Formula, Space group, Functional, Remark, Result
Au2CdGeS3Se, Cm, HSE06 hybrid DFT, -, mean distance from the Au site to its 4 nearest neighbours 2.697 Å
ZrRh2Ga, Fm-3m, RPA@r2SCAN, doubtful: it includes the strain energy of another functional's geometry, formation energy -0.9 eV per atom
orthorhombic CrPt2, Immm, SevenNet-0 (machine-learned potential), not the ground state; doubtful: it relaxed to a cell whose proportions differ from the given one's by over 8%, volume 14 Å³ per atom
cubic Os3Al, Fm-3m, TM, -, density of states within about 0.2 eV of the Fermi level 1.023 states/eV per atom; mean Fermi velocity 2.622 10⁵ m/s